Ru3TiSc2 [P-3m1, no. 164] was studied in DFT-LDA (remark: doubtful), where its average DOS within approximately ±0.4 eV of the Fermi level equals 0.629 states/eV per atom.
Within DFT (PBE), a neutral Cu-on-S antisite (next to 1 Li and 3 Zr) in LiCuZr4S8 [I-4m2] (28-atom cell) is found to have an average DOS within approximately ±0.4 eV of the Fermi level of 0.430 states/eV per atom.
Within DFT (PBEsol), Mo3Cr2TiN6 [P-31m, no. 162] is found to have an average DOS within approximately ±0.4 eV of the Fermi level of 0.530 states/eV per atom, a spin polarization near EF of 16.92 % and a largest single-site spin moment (m_max) of 0.921 Bohr magnetons.
Within DFT (PBE), a neutral Ti vacancy (site 1 of 3) in Ti4CN3 [Pmmm] (32-atom cell) is found to have an average DOS within approximately ±0.4 eV of the Fermi level of 0.301 states/eV per atom.
Nb substituting for Mo (site 2 of 2) in W4Mo3N7 [P-6m2] (11.1% Nb) was studied in RPBE, where its average DOS within approximately ±0.4 eV of the Fermi level equals 0.534 states/eV per atom.
Within RPBE, Co-site Pb (Pb(Co)) in Co2NiS4 [I4_1/amd, no. 141] (on 1 of 8 sublattice sites) is found to have an average DOS within approximately ±0.4 eV of the Fermi level of 0.637 states/eV per atom.
Within DFT (PBE), ZrWAl6 [C2/m] (under +1% of biaxial strain in the (001) plane ({101} on the underlying tetragonal axes)) is found to have an average DOS within approximately ±0.4 eV of the Fermi level of 0.315 states/eV per atom.
Ti-site Co (Co(Ti)) in α-TiCl3 [R-3, no. 148] (12.5% Co substitution) was studied in rev-vdW-DF2, where its average DOS within approximately ±0.4 eV of the Fermi level equals 0.642 states/eV per atom, its spin polarization near EF equals 47.93 %, its net spin magnetization integrated over the cell equals 6.999 Bohr magnetons and its largest single-site spin moment (m_max) equals 2.053 Bohr magnetons.
A neutral N-site vacancy (V(N)) (site 6 of 7) in ZrHf7CN7 [P1, no. 1] (32-atom simulation cell) was studied in DFT (PBE), where its average DOS within approximately ±0.4 eV of the Fermi level equals 0.252 states/eV per atom.
Within optB88-vdW, Ge2SbGaTe5 [P3m1, no. 156] is found to have an average DOS within approximately ±0.4 eV of the Fermi level of 0.326 states/eV per atom.
Ta substituting for Nb in NbSi3C4 [P3m1] (1 in 4) was studied in DFT (PBE), where its average DOS within approximately ±0.4 eV of the Fermi level equals 0.244 states/eV per atom.
Within revPBE, the (11-20) facet of NiAs-type CrSb [P6_3/mmc, no. 194] (6.0 Å thick film) is found to have an average DOS within approximately ±0.4 eV of the Fermi level of 0.619 states/eV per atom, a spin polarization near EF of 21.64 % and a largest single-site spin moment (m_max) of 3.823 Bohr magnetons.
Within DFT (PBEsol), S substituting for N in zinc-blende MnN [F-43m] (1 in 16) is found to have an average DOS within approximately ±0.4 eV of the Fermi level of 0.963 states/eV per atom, a spin polarization near EF of 2.29 %, a net spin magnetization integrated over the cell of 2.94 Bohr magnetons and a largest single-site spin moment (m_max) of 1.272 Bohr magnetons.
Within DFT (PBE), CuMg3O4 [Pm-3m, no. 221] is found to have an average DOS within approximately ±0.4 eV of the Fermi level of 0.178 states/eV per atom.
Within DFT (PBEsol), a neutral Cu-site vacancy (V(Cu)) in Cu2Mg [Fd-3m, no. 227] (24-atom simulation cell) is found to have an average DOS within approximately ±0.4 eV of the Fermi level of 0.371 states/eV per atom.
In-site Ga (Ga(In)) in Heusler InAu2Lu (on 1 of 8 sublattice sites) was studied in DFT (PBE), where its average DOS within approximately ±0.4 eV of the Fermi level equals 0.371 states/eV per atom.
Within optB88-vdW, W-site vanadium in ordered W0.5Mo0.5N [Pmm2, no. 25] (on 1 of 8 sublattice sites) is found to have an average DOS within approximately ±0.4 eV of the Fermi level of 0.549 states/eV per atom.
S-site As (As(S)) (site 4 of 4) in MoWS2Te2 [Pm, no. 6] (25% As substitution) was studied in vdW-DF (remark: doubtful: it relaxed to a cell whose proportions differ from the given one's by over 8%), where its average DOS within approximately ±0.4 eV of the Fermi level equals 0.400 states/eV per atom.
Fe substituting for Ir in A15 Ti3Ir [Pm-3n] (1 in 8) was studied in r2SCAN meta-GGA, where its average DOS within approximately ±0.4 eV of the Fermi level equals 1.251 states/eV per atom.
VSi2 [P3_112, no. 151] was studied in DFT (PBE), where its average DOS within approximately ±0.4 eV of the Fermi level equals 0.472 states/eV per atom.
Within DFT (PBE), Ga2NAs [Pmc2_1, no. 26] is found to have an average DOS within approximately ±0.4 eV of the Fermi level of 0.056 states/eV per atom.
A neutral vanadium antisite on the Ta site in VTaN [P4/nmm, no. 129] (24-atom simulation cell) was studied in DFT (PBEsol), where its average DOS within approximately ±0.4 eV of the Fermi level equals 0.521 states/eV per atom.
Within DFT (PBEsol), Al-site Hf (Hf(Al)) in Al2PBi [R-3m, no. 166] (-1.2% equibiaxial strain parallel to (0001), Hf doping level 5.56%) is found to have an average DOS within approximately ±0.4 eV of the Fermi level of 0.420 states/eV per atom.
Within revPBE, Ni8PdPtFe2 [Pm, no. 6] is found to have an average DOS within approximately ±0.4 eV of the Fermi level of 1.044 states/eV per atom, a spin polarization near EF of -59.09 % and a largest single-site spin moment (m_max) of 3.042 Bohr magnetons.